DFT results

Formula & Case & Theory & Remark & Isotropic ⁷³Ge hyperfine coupling a [MHz] & Axial ⁷³Ge hyperfine coupling b (A∥ = a + 2b) [MHz] \\
\hline
germanium & substitutional Cu atom, at the measured lattice, charge -2, spin 1/2, about Cs symmetry, nucleus: Ge with 4 Ge at 2.45 to 2.46 Å, 4.1 Å from the atom with the most spin, mean of 2 alike & DD-PBE0 on HSE06 geometries & probably depends on the cell's size; sensitive to the k-mesh; the isotropic part lacks core polarization & -5.70 & -1.77 \\